First-principles data

amorphous Ga-Zn oxide (Ga:Zn = 1:2), O atom (bonded to 1 Ga and 2 Zn; 2.68 Å from the defect) at interstitial H (charge -1; as a hydroxyl; nearest metals Zn at 2.4 Å, Zn at 2.5 Å, Ga at 2.6 Å, Zn at 2.7 Å and Ga at 3.2 Å) | LAK on r2SCAN geometries (remark: such values missed their lab check; a learned potential made the glass; the structure isn't a minimum in HSE06; metals trap two of the electrons, and in HSE06 such forms are almost never as stable as charge +1; includes a lasting rearrangement of the glass) | oxygen-17 quadrupolar coupling C_Q 5.28 MHz
a-InZnO (In:Zn = 1:5), O atom (bonded to 4 Zn; 3.49 Å from the defect) at an O vacancy (charge 0; the missing O was bonded to 1 In and 3 Zn; nearest metals Zn at 1.7 Å, In at 1.8 Å, Zn at 2.1 Å, Zn at 2.2 Å and Zn at 3.2 Å) | LAK on r2SCAN geometries (remark: such values missed their lab check; a learned potential made the glass; includes a lasting rearrangement of the glass) | oxygen-17 quadrupolar coupling C_Q 2.89 MHz
a-InGaO (In:Ga = 3:1), O atom (bonded to 3 In at 2.00 to 2.22 Å), undefected host, quenched structure no. 5 | LAK on r2SCAN geometries (remark: such values missed their lab check; a learned potential made the glass) | oxygen-17 quadrupolar coupling C_Q 4.62 MHz
a-GaZnO (Ga:Zn = 2:1), O atom (bonded to 1 Ga and 2 Zn; 2.86 Å from the defect) at an O vacancy holding one H (charge +1; as H on metal; the missing O was bonded to 3 Ga; nearest metals Ga at 1.6 Å, Ga at 2.7 Å, Ga at 3.2 Å, Ga at 3.4 Å and Zn at 3.4 Å) | LAK on r2SCAN geometries (remark: such values missed their lab check; a learned potential made the glass; the sign means little, as η is near 1) | oxygen-17 quadrupolar coupling C_Q 4.59 MHz
a-GaZnO (Ga:Zn = 1:1), O atom (bonded to 1 Ga and 2 Zn; 3.59 Å from the defect) at an O vacancy with one H 2.8 Å away (charge -1; as H on metal; the missing O was bonded to 2 Ga and 1 Zn; the metals nearest to the vacant site are Ga at 1.5 Å, Zn at 1.9 Å, Ga at 2.1 Å, Zn at 3.3 Å and Ga at 3.4 Å) | HSE06 on r2SCAN geometries (remark: such values missed their lab check; a learned potential made the glass; metals trap two of the electrons) | oxygen-17 quadrupolar coupling C_Q 5.32 MHz
amorphous Ga2O3, O atom (bonded to 3 Ga; 2.30 Å from the defect) at interstitial H (charge -1; as H on metal; nearest metals Ga at 1.6 Å, Ga at 2.0 Å, Ga at 2.7 Å, Ga at 2.9 Å and Ga at 2.9 Å) | r²SCAN (remark: such values missed their lab check; a learned potential made the glass; usually not the lowest form at this charge) | oxygen-17 quadrupolar coupling C_Q 5.67 MHz | asymmetry ηQ of the quadrupole coupling tensor 0.43
a-InGaZnO₄ model prepared by cooling at 270 K/ps, O atom (bonded to 1 In and 2 Zn; 3.77 Å from the defect) at two interstitial H from a split H2 (charge 0; as one H on metal and a hydroxyl; the metals nearest to either H are Zn at 1.7 Å, In at 2.1 Å, Zn at 2.5 Å, Zn at 2.5 Å and In at 2.7 Å) | HSE06 on r2SCAN geometries (remark: such values missed their lab check; a learned potential made the glass) | oxygen-17 quadrupolar coupling C_Q -3.11 MHz
amorphous In-Ga oxide (In:Ga = 2:1), O atom (bonded to 2 In and 2 Ga; 2.51 Å from the defect) at an O vacancy holding two H (charge 0; as two H on metals; the missing O was bonded to 1 In and 2 Ga; nearest metals Ga at 1.9 Å, Ga at 2.0 Å, In at 2.5 Å, In at 3.1 Å and In at 3.3 Å) | r²SCAN (remark: such values missed their lab check; a learned potential made the glass) | oxygen-17 quadrupolar coupling C_Q -2.35 MHz | asymmetry ηQ of the quadrupole coupling tensor 0.80
a-InGaZnO (In:Ga:Zn = 1:1:2), O atom (bonded to 1 Ga and 2 Zn; 3.40 Å from the defect) at interstitial H (charge -1; as H on metal; nearest metals Zn at 1.6 Å, Ga at 1.8 Å, Zn at 2.9 Å, Ga at 3.0 Å and Ga at 3.3 Å) | LAK on r2SCAN geometries (remark: such values missed their lab check; a learned potential made the glass; usually not the lowest form at this charge; includes a lasting rearrangement of the glass) | oxygen-17 quadrupolar coupling C_Q -4.39 MHz
a-InGaZnO (In:Ga:Zn = 4:1:1), O atom (bonded to 1 In, 2 Ga and 1 Zn at 1.86 to 2.15 Å), undefected host, quenched structure no. 6 | LAK on r2SCAN geometries (remark: such values missed their lab check; a learned potential made the glass) | oxygen-17 quadrupolar coupling C_Q -1.84 MHz
a-InGaZnO (In:Ga:Zn = 3:1:2), O atom (bonded to 2 In and 1 Zn; to 3 In and 1 Zn without the defect; 2.69 Å from the defect) at an O vacancy holding two H (charge +2; as one H on metal and a hydroxyl; the missing O was bonded to 4 In; nearest metals In at 2.1 Å, In at 2.3 Å, In at 2.3 Å, In at 2.6 Å and Ga at 3.5 Å) | HSE06 on r2SCAN geometries (remark: such values missed their lab check; a learned potential made the glass) | oxygen-17 quadrupolar coupling C_Q 1.57 MHz
amorphous In-Zn oxide (In:Zn = 1:1), O atom (bonded to 3 In; 3.63 Å from the defect) at an O vacancy (charge +2; the missing O was bonded to 3 In and 1 Zn; nearest metals Zn at 1.8 Å, In at 2.5 Å, In at 2.7 Å, In at 2.7 Å and Zn at 3.0 Å) | HSE06 on r2SCAN geometries (remark: such values missed their lab check; a learned potential made the glass; includes a lasting rearrangement of the glass) | oxygen-17 quadrupolar coupling C_Q 6.15 MHz
a-InGaO (In:Ga = 1:5), O atom (bonded to 2 In and 2 Ga; 3.88 Å from the defect) at interstitial H (charge +1; as a hydroxyl; nearest metals Ga at 2.3 Å, Ga at 2.6 Å, Ga at 2.8 Å, Ga at 2.8 Å and Ga at 2.8 Å) | HSE06 on r2SCAN geometries (remark: such values missed their lab check; a learned potential made the glass) | oxygen-17 quadrupolar coupling C_Q 2.70 MHz
a-InGaZnO (In:Ga:Zn = 2:1:3), O atom (bonded to 1 In and 3 Zn at 1.85 to 2.25 Å), undefected host, quenched structure no. 5 | LAK on r2SCAN geometries (remark: such values missed their lab check; a learned potential made the glass) | oxygen-17 quadrupolar coupling C_Q 3.33 MHz
a-GaZnO (Ga:Zn = 5:1), O atom (bonded to 3 Ga at 1.80 to 1.93 Å), undefected host, quenched structure no. 4 | LAK on r2SCAN geometries (remark: such values missed their lab check; a learned potential made the glass) | oxygen-17 quadrupolar coupling C_Q 5.63 MHz
a-InZnO (In:Zn = 2:1), O atom (bonded to 2 In and 2 Zn at 1.96 to 2.27 Å), undefected host, quenched structure no. 5 | r2SCAN with semicore states (remark: such values missed their lab check; a learned potential made the glass) | oxygen-17 quadrupolar coupling C_Q -1.87 MHz
a-InGaZnO (In:Ga:Zn = 10:1:1), O atom (bonded to 4 In; 2.75 Å from the defect) at an O vacancy (charge +2; the missing O was bonded to 4 In; nearest metals In at 2.2 Å, In at 2.4 Å, In at 2.7 Å, In at 2.8 Å and In at 3.5 Å) | HSE06 on r2SCAN geometries (remark: such values missed their lab check; a learned potential made the glass) | oxygen-17 quadrupolar coupling C_Q -1.20 MHz
amorphous In-Ga oxide (In:Ga = 1:2), O atom (neighbours Ga at 1.88 Å (which has 5 O), In at 2.06 Å (6 O), In at 2.17 Å (6 O); 3.12 Å from the defect) at an O vacancy (charge 0; the missing O was bonded to 3 Ga; nearest metals Ga at 1.5 Å, Ga at 1.5 Å, Ga at 2.4 Å, Ga at 3.0 Å and Ga at 3.0 Å) | r²SCAN (remark: such values missed their lab check; a learned potential made the glass) | oxygen-17 quadrupolar coupling C_Q 3.41 MHz | asymmetry ηQ of the quadrupole coupling tensor 0.40
a-InGaZnO (In:Ga:Zn = 2:1:1), O atom (bonded to 3 In and 1 Ga; 3.11 Å from the defect) at interstitial H (charge +1; as a hydroxyl; nearest metals In at 2.5 Å, In at 2.5 Å, Ga at 2.5 Å, Ga at 2.5 Å and In at 2.9 Å) | r²SCAN (remark: such values missed their lab check; a learned potential made the glass) | oxygen-17 quadrupolar coupling C_Q -2.61 MHz | asymmetry ηQ of the quadrupole coupling tensor 0.43
a-InGaZnO (In:Ga:Zn = 2:3:1), O atom (bonded to 1 In and 2 Ga at 1.87 to 2.26 Å), undefected host, quenched structure no. 3 | r2SCAN with semicore states (remark: such values missed their lab check; a learned potential made the glass; the sign means little, as η is near 1) | oxygen-17 quadrupolar coupling C_Q -3.14 MHz
a-InGaZnO (In:Ga:Zn = 2:1:2), O atom (bonded to 3 In and 1 Zn; 3.01 Å from the defect) at an O vacancy with one H 2.9 Å away (charge -1; as H on metal; the missing O was bonded to 2 Ga and 1 Zn; the metals nearest to the vacant site are In at 2.1 Å, In at 2.1 Å, Zn at 2.2 Å, Zn at 3.3 Å and Ga at 3.4 Å) | HSE06 on r2SCAN geometries (remark: such values missed their lab check; a learned potential made the glass; it may ionize in a larger cell; metals trap two of the electrons, and in HSE06 such forms are almost never as stable as charge +1; includes a lasting rearrangement of the glass; the sign means little, as η is near 1) | oxygen-17 quadrupolar coupling C_Q 2.02 MHz
amorphous In-Zn oxide (In:Zn = 5:1), O atom (bonded to 4 In; 3.51 Å from the defect) at interstitial H (charge -1; as H on metal; nearest metals In at 1.9 Å, In at 1.9 Å, In at 3.2 Å, In at 3.2 Å and In at 3.5 Å) | HSE06 on r2SCAN geometries (remark: such values missed their lab check; a learned potential made the glass; usually not the lowest form at this charge; includes a lasting rearrangement of the glass; the sign means little, as η is near 1) | oxygen-17 quadrupolar coupling C_Q 2.64 MHz
amorphous In-Ga oxide (In:Ga = 1:1), O atom (bonded to 1 In and 2 Ga; 3.81 Å from the defect) at interstitial H (charge -1; as H on metal; nearest metals In at 1.7 Å, Ga at 2.7 Å, In at 2.8 Å, Ga at 2.8 Å and Ga at 3.4 Å) | HSE06 on r2SCAN geometries (remark: such values missed their lab check; a learned potential made the glass; usually not the lowest form at this charge) | oxygen-17 quadrupolar coupling C_Q 5.47 MHz
a-InZnO (In:Zn = 1:2), O atom (bonded to 3 In and 1 Zn; 3.70 Å from the defect) at interstitial H (charge +1; as a hydroxyl; nearest metals Zn at 2.4 Å, Zn at 2.5 Å, Zn at 2.6 Å, Zn at 2.7 Å and In at 2.7 Å) | r²SCAN (remark: such values missed their lab check; a learned potential made the glass) | oxygen-17 quadrupolar coupling C_Q -0.65 MHz | asymmetry ηQ of the quadrupole coupling tensor 0.70